First-principles data

ωB97X-D3(BJ) run on gas-phase protolysis MoH2(EtCp)2 + HI → MoH(EtCp)2I + H2 finished: Mo-I bond length in the first product (bond formed by the reaction) = 2.78 Å, MBO(Mo–I) for the new bond in the first product = 0.86, Hirshfeld atomic charge of molybdenum in product 1 = 0.39 e, internuclear distance R(H–H) of the bond created in the second product = 0.76 Å, MBO of the newly formed H–H bond in the second product = 1.00